DFT results

Cu in Fm-3m, solute Sb on the (111) surface, unreconstructed, with the A step (close-packed, with a square microfacet), on the vicinal (557) surface with terraces 12.4 Å wide, one Sb per 7.6 Å of step, relative to Sb in place of a top-layer Cu atom in the terrace's middle by RPBE on rescaled PBEsol geometries (remark: not checked against measurements) -> substitutional site energy at a step-edge Cu position -0.37 eV, site energy of the solute embedded in the lower terrace in place of a top-layer copper atom at the step foot 0.38 eV, energy of the adatom site at the step, with the extra Cu atom at its bulk chemical potential -0.21 eV, E<sub>site</sub> (solute adatom on the terrace, μ_Cu = E<sub>bulk</sub> per atom) 0.48 eV
boron monophosphide (BP) in F-43m, Y replacing B at the coherent twin interface with (111) twin plane, rotation twin, charge state 0, relative to the same site in the bulk by PBEsol on rescaled r2SCAN geometries (VASP) (remark: not checked against measurements; a lower structure may be missing) -> segregation energy E<sub>seg</sub> (negative if favourable) in locally hexagonal stacking, 1.0 Å from the fault centre on the anion-face side 0.110 eV, segregation energy in a cubic-stacked layer 1.6 Å from the fault centre towards the cation face -0.299 eV
Al3Sc in Pm-3m, Sc vacancy at the antiphase boundary on (111), with a shift of 1/2[1-10], relative to its site in the bulk by PBEsol on rescaled r2SCAN geometries (VASP) (remark: not checked against measurements) -> E<sub>seg</sub> (1.2 Å from the fault midplane, coordinated by 11 Al + 1 Sc) 0.028 eV, segregation energy at a site with 12 aluminum neighbours, 3.5 Å from the fault centre 0.024 eV
wolfram (W) in Im-3m, foreign Al atom on the (110) crystal face, surface: vicinal (5 4 -1) (no reconstruction), step-edge direction: [1-11], terrace width: 11.6 Å, coverage: 1 Al per 8.2 Å of step, reference: Al substituted for top-layer W at mid-terrace by PBEsol (remark: not checked against measurements) -> substitutional site energy at a step-edge W position -0.21 eV, site energy of the solute embedded in the lower terrace in place of a top-layer tungsten atom at the step foot 0.88 eV, energy of the adatom site at the step, with the extra W atom at its bulk chemical potential -0.12 eV, E<sub>site</sub> (solute adatom on the terrace, μ_W = E<sub>bulk</sub> per atom) 0.76 eV